* Al (single atom) / free-standing pristine 1L 1H-MoTe2: rev-vdW-DF2 on r²SCAN+rVV10 geometries (remark: not checked against measurements) barrier to pass through the sheet from its deepest site 1.84 eV
* one Cr atom on a substrate-free GaS single layer with an isolated S vacancy in the uppermost S plane: rev-vdW-DF2 on r²SCAN+rVV10 geometries (remark: not checked against measurements) barrier to pass through the sheet from its deepest site 3.16 eV
* single zirconium adatom on suspended monolayer PtSe2 (1T polytype) without defects: HSE06+rVV10 on r²SCAN+rVV10 geometries (remark: not checked against measurements) barrier to pass through the sheet from its deepest site 3.87 eV
* single rhenium adatom on suspended monolayer PtSe2 (1T polytype) without defects: r²SCAN+rVV10 (remark: not checked against measurements; may not be converged) barrier to pass through the sheet from its deepest site 1.25 eV
* one V adatom on free-standing monolayer 1H-MoS2 with a 21.8° pentagon-heptagon tilt boundary containing S-S bonds: RPBE on r²SCAN+rVV10 geometries (remark: not checked against measurements; leaving the opening costs more) barrier to pass through the sheet from its deepest site 2.05 eV
* Au adatom on free-standing 1H-MoS2 monolayer with a MoS_3 vacancy cut from the upper face, one Mo removed with three of its S neighbours: HSE06+rVV10 on r²SCAN+rVV10 geometries (remark: not checked against measurements; leaving the opening costs more) barrier to pass through the sheet from its deepest site 0.66 eV
* one Mo atom on free-standing pristine monolayer 1H-WSe2: RPBE on r²SCAN+rVV10 geometries (remark: not checked against measurements; assumes that the spin changes freely; a lower state that displaces an atom of the sheet isn't counted) barrier to pass through the sheet from its deepest site 0.80 eV
* one Ga atom on free-standing monolayer 1T-PtS2 with two S vacancies, one in each face and as close as they can be: r²SCAN+rVV10 (remark: not checked against measurements; the empty opening is metastable; leaving the opening costs more) barrier to pass through the sheet from its deepest site 1.28 eV
* one Al atom on a substrate-free GaS single layer with an isolated S vacancy in the uppermost S plane: rev-vdW-DF2 on r²SCAN+rVV10 geometries (remark: not checked against measurements; a lower state that displaces an atom of the sheet isn't counted) barrier to pass through the sheet from its deepest site 1.55 eV
* Mo (single atom) / free-standing pristine 1L 1H-TaS2: RPBE on rev-vdW-DF2 geometries (remark: not checked against measurements) barrier to pass through the sheet from its deepest site 2.30 eV
* Mo single atom on a free-standing 1H-MoTe2 monolayer with a single O-for-Te substitution in the top Te layer: HSE06+rVV10 on r²SCAN+rVV10 geometries (remark: not checked against measurements) barrier to pass through the sheet from its deepest site 4.06 eV
* single Nb adatom on a free-standing pristine GaS monolayer: HSE06+rVV10 on r²SCAN+rVV10 geometries (remark: not checked against measurements; the top is a crossing of two electronic states; the highest hop lies on one face, not in the crossing; a lower state that displaces an atom of the sheet isn't counted) barrier to pass through the sheet from its deepest site 1.97 eV
* lone iridium adatom on suspended monolayer 1H-WSe2 with a tungsten monovacancy: r²SCAN+rVV10 (remark: not checked against measurements; leaving the opening costs more) barrier to pass through the sheet from its deepest site 4.52 eV
* one Bi atom on free-standing monolayer 1H-MoS2 with one Mo vacancy: r²SCAN+rVV10 (remark: not checked against measurements; assumes that the spin changes freely; leaving the opening costs more) barrier to pass through the sheet from its deepest site 1.86 eV
* single Ta adatom on free-standing monolayer h-BN containing a B monovacancy with its 3 edge atoms substituted by O: rev-vdW-DF2 on r²SCAN+rVV10 geometries (remark: not checked against measurements; assumes that the spin changes freely) barrier to pass through the sheet from its deepest site 1.87 eV
* one Ti atom on free-standing monolayer 1H-MoSe2 with a vacancy of one Mo and all its six Se neighbours: HSE06+rVV10 on r²SCAN+rVV10 geometries (remark: not checked against measurements; may not be converged; the empty opening is metastable; leaving the opening costs more) barrier to pass through the sheet from its deepest site 0.83 eV